With DD-PBE0 on HSE06 geometries, we obtain for Co<sub>Zr</sub> in monoclinic zirconium dioxide (charge +2, spin 5/2, about C1 symmetry, nucleus: Co with 6 O at 1.73 to 2.18 Å, part of the defect and with the most spin) (remark: not checked against measurements; a lower, rearranged state exists; the ground state is unsure) a quadrupole coupling eQVzz/h of ⁵⁹Co of 145 MHz.
Calculations on Fe on Si's site in 3C-SiC (space group F-43m) (3C polytype, charge +2, spin 1, about Td symmetry) with r2SCAN on HSE06 geometries (remark: may be spin-contaminated) yield a net spin on all the C atoms of -0.47 electrons, a net spin on all the Fe atoms of 2.29 electrons and a net spin on all the Si atoms of 0.17 electrons.
With DFT (LDA), we obtain for Co substituting for Si at the (101) twin boundary in C54 TiSi2 (1.24 solute atoms per nm², with a the shortest axis and c the longest) (remark: the functionals differ on the solute's moment) a magnetic moment of the Co solute of 0.00 μB.
Calculations on 4H-SiC:S (P63mc, 1.56% of C sites, [S] = 7.6×10²⁰ cm⁻³) (periodic array of neutral dopants, hexagonal site beside 4 Si, at the undoped r2SCAN lattice, site symmetry m, no SOC) with HSE06 on r2SCAN geometries (remark: not checked against measurements; another form is close in energy, and other methods may prefer it) yield a shift on doping of the lowest level into which the conduction band edge splits of -1.144 eV, a spectral weight of the lowest level into which the conduction band edge splits of 12 %, a shift on doping of the second-lowest level into which the conduction band edge splits of -0.044 eV, a spectral weight of the second-lowest level into which the conduction band edge splits of 75 %, a shift on doping of the third-lowest level into which the conduction band edge splits of 0.128 eV and a spectral weight of the third-lowest level into which the conduction band edge splits of 8 %.
With HSE06 on r2SCAN geometries, we obtain for a Ga atom (bonded to 4 O; 3.78 Å from the defect) at interstitial H (charge -1; as H on metal; nearest metals Zn at 1.6 Å, Ga at 1.7 Å, Zn at 3.0 Å, Ga at 3.2 Å and In at 3.3 Å) in amorphous InGaZnO<sub>4</sub> quenched at 3 K/ps (remark: such values missed their lab check; a learned potential made the glass; usually not the lowest form at this charge) a quadrupole coupling C_Q of ⁷¹Ga of -13.4 MHz.
Calculations on the gas-phase protolysis WBr5 + CH3OH → W(CH3O)Br4 + HBr with ωB97X-D3(BJ) yield a W-Br distance (reacting bond in the first reactant) of 2.39 Å, a W-Br Mayer bond order (reacting bond in the first reactant) of 1.20, a Hirshfeld charge on the W in the first reactant of 0.39 e, a H-O distance (reacting bond in the second reactant) of 0.96 Å and a H-O Mayer bond order (reacting bond in the second reactant) of 0.98.
With rev-vdW-DF2, we obtain for Pb on Te's site in free-standing monolayer 2H-MoTe2 (remark: a lower bound, as the guest's own compounds aren't counted; not checked against measurements) a formation energy when neutral (Mo-rich, with Pb from fcc Pb) of 1.78 eV and a formation energy when neutral (Te-rich, with Pb from fcc Pb) of 2.05 eV.
Calculations on the band of the bend of OH bonded to two La (the highest in wavenumber of 3 such; one mode per cell) at the reacting site before the step O-H* + MoO2Cl2 → O-MoO2Cl* + HCl on hydroxylated (0001) surface of hexagonal La<sub>2</sub>O<sub>3</sub> with 10.0 OH groups per square nanometer (cell covering 1.2 square nanometres) with DFT-PBEsol (remark: such values missed their lab check in r2SCAN+rVV10; one of several forms of this termination) yield a harmonic wavenumber of 802 cm-1.